According to r²SCAN+D3(BJ), a neutral Pt-on-Ti antisite in TiPt2S2Se4 in P-3m1 (36-atom cell) (remark: doubtful: the average over energy may be far from the value at the Fermi level itself, and can even change the other way) has a density of states within about 0.4 eV of the Fermi level of 0.254 states/eV per atom.
According to DFT-PBEsol, tetragonal Ba2Sr2Zn in I4/mmm, no. 139 has a density of states within about 0.4 eV of the Fermi level of 1.177 states/eV per atom, a shear modulus (Hill average) of 9.55 GPa, a Young's modulus (Hill average) of 23.50 GPa, an elastic constant C11 of 32.28 GPa, an elastic constant C12 of 4.62 GPa and an elastic constant C13 of 9.30 GPa.
According to DFT (LDA), Cl substituting for C (site 1 of 2) in Ta4AlC3 in P63/mmc (16.7% Cl) has a density of states within about 0.4 eV of the Fermi level of 0.365 states/eV per atom.
At the DFT-PBEsol level, the Na_Ca defect in tetragonal CaHfPd6 in P4/mmm, no. 123 (substituted fraction x = 1/4) shows a density of states within about 0.4 eV of the Fermi level of 0.679 states/eV per atom.
According to mTASK, the neutral Mg_Hf defect (site 1 of 2) in monoclinic MgHf4S8 in C2/m, no. 12 (26-atom simulation cell) has a density of states within about 0.4 eV of the Fermi level of 0.265 states/eV per atom.
At the DFT-PBEsol level, the neutral H_i defect in cubic MgRhNiIn in F-43m, no. 216 (32-atom simulation cell) (remark: doubtful) shows a density of states within about 0.4 eV of the Fermi level of 0.442 states/eV per atom.
At the hybrid DFT (HSE06) level, monoclinic Y6CSe5 in C2/m, no. 12 shows a density of states within about 0.4 eV of the Fermi level of 0.353 states/eV per atom.
At the DFT (r2SCAN) level, the Ta_Nb defect in trigonal NbWSi3C5 in P3m1, no. 156 (substituted fraction x = 1/4) shows a density of states within about 0.4 eV of the Fermi level of 0.278 states/eV per atom.
According to hybrid DFT (HSE06), the neutral In_As defect in trigonal In3As2Sb in P-3m1, no. 164 (24-atom simulation cell) has a density of states within about 0.4 eV of the Fermi level of 0.393 states/eV per atom.
According to HISS, the Ca_Mg defect in tetragonal MgYSn2 in P4/mmm, no. 123 (substituted fraction x = 1/8) has a density of states within about 0.4 eV of the Fermi level of 0.406 states/eV per atom.
According to DFT (r2SCAN), the neutral V_Ti defect in tetragonal MgHfTi2C in P4/mmm, no. 123 (30-atom simulation cell) has a density of states within about 0.4 eV of the Fermi level of 0.614 states/eV per atom.
According to DFT-PBEsol, Fe substituting for Ru in MoRu2Ni in P4/mmm (1 in 16) has a density of states within about 0.4 eV of the Fermi level of 0.823 states/eV per atom, a spin polarisation near the Fermi level of 1.34 %, a net spin moment of the cell of 1.597 μB and a largest spin moment on one atom of 1.746 μB.
At the DFT (r2SCAN) level, Ag substituting for Ir in Ti2CrIr in P4/mmm (1 in 8) (remark: doubtful: the cells may be in different spin or electronic states, so their differences needn't come from the stated change) shows a density of states within about 0.4 eV of the Fermi level of 0.680 states/eV per atom and a net spin moment of the cell of 6.469 μB.
According to DFT (LDA), the neutral N_i defect in tetragonal Pd6AgBi in P4/mmm, no. 123 (32-atom simulation cell) (remark: doubtful: the average over energy may be far from the value at the Fermi level itself, and can even change the other way) has a density of states within about 0.4 eV of the Fermi level of 0.674 states/eV per atom.
At the hybrid DFT (HSE06) level, tetragonal MgSc2In in P4/mmm, no. 123 shows a density of states within about 0.4 eV of the Fermi level of 0.579 states/eV per atom.
According to GFN1-xTB (tight binding), the Ga_Ge defect (site 8 of 9) in rhombohedral Ge9C in R3m, no. 160 (substituted fraction x = 1/36) has a density of states within about 0.4 eV of the Fermi level of 0.131 states/eV per atom.
At the rev-vdW-DF2 level, the In_Ge defect (8-fold site) in tetragonal Sr5Ge3 in I4/mcm, no. 140 (substituted fraction x = 1/12) shows a density of states within about 0.4 eV of the Fermi level of 0.638 states/eV per atom.
At the DFT (r2SCAN) level, monoclinic In8N4P2SbAs in Cm, no. 8 shows a density of states within about 0.4 eV of the Fermi level of 0.113 states/eV per atom, a highest zone-centre vibration of the computed cell of 520.5 cm⁻¹ and an energy of mixing from In4N2PAs and In4N2PSb in the R3m structure of 3.745 meV/atom.
At the DFT (r2SCAN) level, hexagonal Bi3Se3O in P63/m, no. 176 (remark: doubtful) shows a density of states within about 0.4 eV of the Fermi level of 0.306 states/eV per atom.
At the r²SCAN+SOC level, the Pd_Pt defect (next to 6 Mg and 3 Sc) in trigonal MgScPt in P31m, no. 157 (substituted fraction x = 1/18) shows a density of states within about 0.4 eV of the Fermi level of 0.696 states/eV per atom.
At the optB88-vdW level, NbRuGe in P-6m2 shows a density of states within about 0.4 eV of the Fermi level of 0.566 states/eV per atom.
According to r²SCAN+D3(BJ), triclinic TiSn3S5Se3 in P1, no. 1 (remark: doubtful: the average over energy may be far from the value at the Fermi level itself, and can even change the other way) has a density of states within about 0.4 eV of the Fermi level of 0.213 states/eV per atom.
At the DFT (r2SCAN) level, the Pd_Nb defect in Cr3Si-type Nb3Si (substituted fraction x = 1/24) shows a density of states within about 0.4 eV of the Fermi level of 0.836 states/eV per atom.
At the DFT (LDA) level, CuAl5 in P-6m2 shows a density of states within about 0.4 eV of the Fermi level of 0.406 states/eV per atom.
According to r²SCAN+rVV10, the Zn_Si defect (6-fold site) in trigonal Zr2Ni12Si7 in P-3, no. 147 (substituted fraction x = 1/14) (remark: doubtful: the average over energy may be far from the value at the Fermi level itself, and can even change the other way) has a density of states within about 0.4 eV of the Fermi level of 0.493 states/eV per atom.
At the DFT-PBEsol level, the Sr_Ba defect in hexagonal BaPdGa in P63/mmc, no. 194 (25% Sr substitution) shows a density of states within about 0.4 eV of the Fermi level of 0.723 states/eV per atom.
At the hybrid DFT (HSE06) level, the neutral O_i defect in monoclinic Nb2PtSi2 in C2/m, no. 12 (30-atom simulation cell) (remark: doubtful: the average over energy may be far from the value at the Fermi level itself, and can even change the other way) shows a density of states within about 0.4 eV of the Fermi level of 0.314 states/eV per atom.
According to DFT (r2SCAN), the Li_Hf defect (13-fold site) in tetragonal Hf5Te4 in I4/m, no. 87 (substituted fraction x = 1/15) has a density of states within about 0.4 eV of the Fermi level of 0.582 states/eV per atom.
At the DFT-PBEsol level, the neutral V_C defect (site 1 of 4) in monoclinic ZrNb4CrC6 in P2/m, no. 10 (24-atom simulation cell) (remark: not the ground state) shows a density of states within about 0.4 eV of the Fermi level of 0.418 states/eV per atom, a spin polarisation near the Fermi level of 11.86 %, a net spin moment of the cell of 2.89 μB and a largest spin moment on one atom of 1.717 μB.
According to DFT (r2SCAN), tetragonal Ba5InGa2 in I4/mcm, no. 140 has a density of states within about 0.4 eV of the Fermi level of 1.022 states/eV per atom.
According to r²SCAN+D3(BJ)-ATM, the As_S defect (site 6 of 7) in monoclinic TiMo3S7Se in Pm, no. 6 (substituted fraction x = 1/28) has a density of states within about 0.4 eV of the Fermi level of 0.290 states/eV per atom.
According to HSE03, the Se_C defect in Ti2AlC MAX phase (substituted fraction x = 1/8) has a density of states within about 0.4 eV of the Fermi level of 0.361 states/eV per atom.